DFT results

[PET-OMat-S (machine-learned potential)] WP (P63/mmc), at 2.5 GPa, started as NiAs type: enthalpy relative to the WC type structure = 98.82 meV/atom